compound & symmetry & method & remark & highest zone-centre vibration of the computed cell [cm⁻¹] \\
\hline
CsHgBrICl & #11 & SevenNet-0 (machine-learned potential) & doubtful: it relaxed to a cell whose proportions differ from the given one's by over 8% & 210.5 \\